Calculated properties

formula & symmetry & method & E$_{form}$ [eV atom⁻¹] \\
\hline
G-phase Zr$_6$Co$_{16}$Ge$_7$ & - & r²SCAN & -0.4 \\
orthorhombic Ca$_2$BiMnO$_6$ & Cmc2$_1$ & HSE06 & -2.0 \\
trigonal ScAl$_2$F$_9$ & P$\bar{3}$m1 & r²SCAN & -4.0 \\
rhombohedral Ni$_4$TiGeO$_8$ & R3m & HSE06 & -1.9 \\